an O vacancy with 2 H atoms added near the interface between Al2O3 and In0.5Ga0.5As(110) (0.3 Å into the amorphous Al2O3 from interface 1, the upper (110) face of In0.5Ga0.5As against Al2O3) was studied in HISS (remark: one site in one model; one charge is only metastable; the glass itself may hold the carrier; includes a wider rearrangement of the stack; the same calculation in HSE06 missed its lab check), where its E(+2/0) − EV, with EV of In0.5Ga0.5As equals 1.18 eV.